Within HSE06 on r²SCAN+rVV10 geometries, tetragonal (P42/nmc) ZrO2 with Y on 6.25% of the cation sites and Ta on 6.25% of the cation sites (clamped to the polar phase's (001) plane at 0% biaxial strain, in its own lowest orientation, one quasi-random Zr28Y2Ta2O64 cell) (remark: the same calculation in r2SCAN+rVV10 missed its lab check) is found to have an energy relative to the polar Pca21 film of 25.0 meV per formula unit.
An O atom (bonded to 2 In and 1 Ga; 2.71 Å from the defect) at interstitial H (charge -1; as H on metal; nearest metals In at 1.7 Å, In at 2.1 Å, In at 3.1 Å, In at 3.5 Å and Ga at 4.0 Å) in amorphous 3:1:1 indium-gallium-zinc oxide was studied in HSE06 on r²SCAN geometries (remark: such values missed their lab check; a learned potential made the glass; usually not the lowest form at this charge; includes a lasting rearrangement of the glass), where its quadrupole coupling C_Q of ¹⁷O equals 6.16 MHz.
Substitutional Mn on the Ga site at a pure-screw threading dislocation (b = c) in gallium nitride in P6₃mc (Burgers vector b = [0001], ξ ∥ [0001], most stable core structure found, defect spacing of 10.4 Å along the dislocation line) was studied in DFT-r2SCAN (remark: this method missed its lab check in Si), where its binding energy to the dislocation (positive if they attract, Fermi level 1.02 eV above the valence band) equals 2.09 eV and its binding energy to the dislocation (positive if they attract, Fermi level 2.25 eV above the valence band) equals 1.09 eV.
A C atom (in CO; bonded to O, and to 3 Pt of the surface) of the adsorbed product of the step Mo(CO)6 → Mo(CO)5* + CO* on adsorbate-free Pt(111) (adsorbate coverage of 0.94 per nm²) was studied in PBEsol ΔSCF on r²SCAN+rVV10 geometries (remark: not checked against measurements; the program warned about the relaxation's electronic state; the product may have lower forms), where its core-level C 1s binding-energy shift (relative to C bonded to O and Mo in gaseous hexacarbonylmolybdenum, after adding the adsorbate-free surface's work function) equals -1.71 eV.